DFT results

Crystal & System & Method & Remark & Energy relative to 0.75 rutile TiO2 + 0.125 corundum Al2O3 [meV per formula unit] \\
\hline
Al-doped rutile TiO$_2$ with 4 Al replacing Ti and 2 O vacancies per 16 formula units & most stable of the configurations tested, unstressed & HSE06 on r2SCAN+rVV10 geometries & not checked against measurements & 140.5 \\
TiO$_2$:Al (rutile, 2 Al_Ti + 1 V_O in 8 f.u.) & quasi-random site occupation (one cell), zero-stress geometry & LDA & not checked against measurements & 242.4 \\